First-principles data

At the ωB97M-V//ωB97X-D3(BJ) level, gaseous YCp2 (name: bis(cyclopentadienyl)yttrium) (remark: spin-contaminated) shows a weight of Y-centered 4d orbitals in the relaxed anion's excess-electron orbital of 20 %, a weight of the relaxed anion's excess-electron orbital outside the span of the occupied free-atom shells of 25 % and a r.m.s. radius of the attached electron's orbital in the geometry-optimised anion of 3.1 Å.
According to ωB97M-V//ωB97X-D3(BJ), gaseous Y(MeCp)2 (name: bis(methylcyclopentadienyl)yttrium) (remark: spin-contaminated) has a weight of Y-centered 4d orbitals in the relaxed anion's excess-electron orbital of 20 %, a weight of the relaxed anion's excess-electron orbital outside the span of the occupied free-atom shells of 24 % and a r.m.s. radius of the attached electron's orbital in the geometry-optimised anion of 3.1 Å.